{"formula": "zincblende Si0.5Ge0.5", "case": "manganese interstitial, an ordered alloy, charge +2, spin 5/2, about Td symmetry, nucleus: Ge with 4 Si at 2.40 to 2.47 Å and 1 Mn at 2.83 Å, 2.83 Å from the atom with the most spin, mean of 6 alike", "xc": "PBEsol on HSE06 geometries", "remark": "the isotropic part lacks core polarization", "a_iso(⁷³Ge) [MHz]": -1.66, "b(⁷³Ge) (hyperfine tensor with A∥ = a + 2b) [MHz]": -0.57}
{"formula": "amorphous phase of In-Ga-Zn-O with 1:4:1 cation stoichiometry", "case": "Ga atom (bonded to 4 O; 2.15 Å from the defect) at an O vacancy (charge +2; the missing O was bonded to 2 Ga and 1 Zn; nearest metals Ga at 2.2 Å, Zn at 2.5 Å, Ga at 2.9 Å, Ga at 3.0 Å and Ga at 3.2 Å)", "xc": "DFT (r2SCAN)", "remark": "not checked against measurements; a learned potential made the glass; includes a lasting rearrangement of the glass; without the cell's charged background, about 0.2 eV higher per unit of positive charge; with the core hole its sign may differ", "initial-state ΔBE(Ga 1s) vs. the Ga mean in the defect-free film [eV]": 0.50, "initial-state chemical shift of the Ga 1s XPS binding energy from the same atom's defect-free value [eV]": 0.10}
{"formula": "4H-SiC", "sg": "P63mc", "case": "carbon-titanium pair (C_Si–Ti_Si), 4H polytype, charge -1, spin 1/2, on the quasi-cubic site of Si and the quasi-cubic site of Si, about C1 symmetry, nucleus: Si with 4 C at 1.84 to 1.90 Å, 3.17 Å from the atom with the most spin", "xc": "r²SCAN on HSE06 geometries", "remark": "the isotropic part lacks core polarization", "Fermi-contact hyperfine coupling a for silicon-29 [MHz]": -29.8, "silicon-29 dipolar hyperfine coupling constant (A∥ − A_iso)/2 [MHz]": -1.21}
{"formula": "clean Ru(0001)", "case": "C atom (bonded to 3 H and C; one of 4 alike) of intact adsorbed SiH2(NEt2)2, coverage 0.63 × 10¹⁴ cm⁻²", "xc": "r²SCAN ΔSCF on r²SCAN+rVV10 geometries", "remark": "its lab check passed, but had no case like this; at best metastable, as a reacted form is lower", "C 1s core-level binding energy (CLBE, Fermi-level reference, aligned to one measured peak) [eV]": 284.19}
{"formula": "alpha-Al2O3", "sg": "R-3c", "case": "C on Al's site next to a vacancy of Al, charge 0, spin 1, about C1 symmetry, nucleus: O with 4 Al at 1.86 to 2.04 Å, 9.98 Å from the atom with the most spin", "xc": "hybrid DFT (HSE06)", "remark": "the ground state is unsure", "¹⁷O A-tensor eigenvalue of smallest magnitude [MHz]": -2.59, "oxygen-17 hyperfine interaction tensor eigenvalue with the middle absolute value [MHz]": -2.61, "¹⁷O principal hyperfine coupling constant (largest in magnitude) [MHz]": -35.9, "core-polarisation term of the isotropic ¹⁷O HFCC [MHz]": 9.08}
{"formula": "an O vacancy in amorphous In2O3", "xc": "hybrid DFT (HSE06)", "remark": "a learned potential made the glass; not checked against measurements; the RPA puts such levels lower in energy; some of its traps are shallow in r2SCAN, and may ionise in a larger cell", "spread (σ) between samples of the ε(+2/0) level, each charge at its own most stable site [eV]": 0.13}
{"formula": "tetragonal GeO2", "case": "substitutional iron impurity at the germanium site, overall spin moment 3 μB when the defect charge is +1, 2 μB when it is 0", "xc": "DD-r²SCAN", "remark": "such barriers missed their lab check, and real ones can be far lower", "height of the crossing point above the initial-state minimum in the configuration coordinate diagram, hole capture at q = 0 [eV]": 0.00, "Marcus hole-capture barrier, q = 0 [eV]": 0.00}
{"formula": "galena (PbS)", "case": "substitutional germanium impurity at the sulfur site", "xc": "hybrid DFT (HSE06)", "remark": "spin-orbit coupling matters here, and is left out; a lower state may be missing; this method missed its lab check", "double acceptor level (−/2−) above Ev [eV]": 0.16, "double acceptor level (−/2−) below Ec [eV]": 0.64}
{"formula": "monoclinic ZrO2", "sg": "P21/c", "case": "F on O's site next to Nb on Zr's site, charge +1, spin 1/2, on the O site with 3 Zr at a mean 2.09 Å, about C1 symmetry, nucleus: Zr with 7 O at 2.05 to 2.29 Å, 3.37 Å from the atom with the most spin", "xc": "hybrid DFT (HSE06)", "remark": "hardly checked against measurements for such a metal; the isotropic part lacks core polarization", "b(⁹¹Zr) (axial hf coupling, A∥ = a + 2b) [MHz]": -0.62}
{"formula": "a-HfO2 with OH coverage of 6.7 nm⁻²", "case": "C atom (in C4H12HfN2; bonded to 3 H and N; one of 4 alike) of the adsorbed product of the step O-H* + O-Hf(NMe2)3* → (O)2Hf(NMe2)2* + HNMe2 (earlier: Hf(NMe2)4 binds at O-H and loses NMe2 as HNMe2), coverage 0.84 × 10¹⁴ cm⁻²", "xc": "r²SCAN ΔSCF on r²SCAN+rVV10 geometries", "remark": "not checked against measurements; one small patch, and a learned potential made the glass; the product may have lower forms", "C 1s core-level shift (CLS) vs. C bonded to 3 H and N in gas-phase TDMAH, averaged over 8 such atoms [eV]": -1.30, "initial-state part of the C 1s shift relative to C bonded to 3 H and N in gaseous Hf(NMe2)4, a mean over 8 such atoms [eV]": -0.20, "ΔBE_final(C 1s) vs. gas-phase TDMAHf, C with 3 H and N neighbours, mean over 8 such atoms [eV]": -1.10}
{"formula": "interfacial diffusion of N at the Cu(111)/TaN(0001) coincidence interface with Ta-terminated WC-type TaN", "case": "coincidence-site match of 4:3 surface cells, θ = 30°, TaN strain -0.6%, -0.6%", "xc": "DFT (r2SCAN)", "remark": "this method missed its lab check; an idealized interface", "substitutional N energy relative to the most stable N site there [eV]": 0.35, "E(N_i) − E(most stable N state there) [eV]": 0.00}
{"formula": "β-Si3N4(0001) with 6.0 OH and 6.0 NH per nm²", "case": "Zr atom (bonded to 4 Cl, and to O of the surface) of intact adsorbed ZrCl4, coverage 0.67 per nm²", "xc": "PBEsol ΔSCF on r²SCAN+rVV10 geometries", "remark": "not checked against measurements; the surface is metastable, as it has a lower form; a bond of the surface opens; less sure for a transition metal in a compound", "Zr 3d5/2 chemical shift referenced to the zirconium atom bonded to 4 Cl in the free ZrCl4 molecule [eV]": -1.30}